Calculated properties

Within rVV10, a neutral Cr vacancy (site 1 of 2) in GeCr2SiTe6 (R3) (30-atom cell) (remark: doubtful: the moment doesn't fit the electron count, so bands are partly filled on this k-mesh) is found to have a net magnetic moment of the simulation cell (spin only) of 13 μ_B and a maximum local spin moment of 3.001 μ_B.